r2SCAN on HSE06 geometries gives Mo on Zr's site in monoclinic ZrO2 in P21/c (charge -1, spin 3/2, about C1 symmetry) a net spin magnetization summed over all Mo sites of 2.38 electrons, a net spin magnetization summed over all O sites of 0.50 electrons and a net spin magnetization summed over all Zr sites of 0.11 electrons.
harmonic transition-state theory on rev-vdW-DF2 gives Si3H8* dissociating to SiH3SiHSiH3* + H* on Ni/Si-terminated NiSi(111) at 1.9 acac/nm² (1.54 nm² cell, acac: acetylacetonate) (remark: this method missed its lab check on clean surfaces' barriers; any barrier to entering the layer is left out) a log10 γ (reaction probability per gas-phase collision with the surface, no blocking by the layer, 300 °C) of -0.5.
r2SCAN+rVV10 gives the reaction 1/2 Br2(g) → Br(surface) on initially unpassivated niobium (110) surface with bromine adsorbed to an areal density of 4.3 atoms/nm² (in-plane supercell area: 0.92 nm2) (remark: this method missed its lab check) an integral reaction energy at this coverage, averaged from zero coverage of -3.50 eV and a mean energy change of the reaction on going from 3.3 nm⁻² to this coverage of -3.28 eV.
DFT (r2SCAN) gives the H-O interstitial pair in Mo in Im-3m, #229 (supercell of 108 sites, pair distance 2.29 Å, 1 shared host neighbour, H with 4 and O with 4 neighbouring Mo) (remark: not checked against measurements) an E_bind (> 0 attractive, < 0 repulsive) of 0.168 eV.
r2SCAN+rVV10 predicts that the reaction O-GeF3* + H2O → O-GeF2(OH)* + HF (co-reactant's ligand exchange; following O-H* + GeF4 → O-GeF3* + HF; the grafted Ge is bonded to one O of the surface) on (101) face of α-cristobalite (SiO2) bearing 4.9 single silanols (≡Si–OH) per square nanometre (computational cell spanning 1.63 nm^2) has a saddle-point distance R(Ge···O) of the bond formed in the reaction of 1.80 Å, a saddle-point distance R(H···O) of the bond formed in the reaction of 1.09 Å, a saddle-point distance R(H···F) of the bond formed in the reaction of 1.21 Å, a transition-state O-H bond length, shorter of the two bonds broken of 1.15 Å, an interatomic O-H distance at the TS for the longer of two bonds that break of 1.35 Å and a saddle-point distance R(Ge···F) of the bond broken in the reaction of 2.07 Å.
transition-state theory on RPBE with r2SCAN+rVV10's prefactor predicts that a single Nb adatom on the Cu(110) surface (remark: the same calculation in r2SCAN+rVV10 missed its lab check on barriers; the adatom is metastable, as it's lower once it enters or rearranges the surface; functionals disagree on its spin) has a per-path rate constant for hopping in the lowest-barrier direction at 25 °C of 6.3e+09 s⁻¹, a per-path rate constant for hopping in the lowest-barrier direction at 100 °C of 2e+10 s⁻¹ and a per-path rate constant for hopping in the lowest-barrier direction at 250 °C of 7.4e+10 s⁻¹.
HSE06-D3(BJ)//r2SCAN+rVV10 with a ωB97M-V cluster correction predicts that the etch step (*Ge)2(*GeCl)SiCl + Cl(g) → (*Ge)(*GeCl)SiCl2 + *Ge• (Cl• breaking the Si-Ge back bond, from the Si side) on Si0.5Ge0.5(100)-(2×1), with one Cl on each dimer atom (site with one Si atom initially bonded to one Cl (2.04 Å) and three Ge (2.38, 2.39, 2.46 Å), 1.22 nm² surface cell) (remark: r2SCAN+rVV10 missed its lab check on barriers; one random arrangement of the alloy; semilocal DFT tends to lower or remove radicals' barriers; the saddle may be that of another motion; without the halogen atom's spin-orbit coupling) has a transition state energy with respect to the separated reactants of -0.18 eV.
LDA on r2SCAN+rVV10 geometries predicts that a shorted capacitor of wurtzite Al0.86Sc0.14N (0001) between MoSi2(110) electrodes (8 cation planes thick, ordered alloy with zigzag chains of the rarer cation, tetragonal MoSi2 strained to fit the film, abrupt single-domain model) (remark: not checked against measurements; the electrode is strained by up to 7.5%; an electrode reconstructed) has an out-of-plane electric field Ez inside the film (negative if antiparallel to P) of 1.3 MV/cm.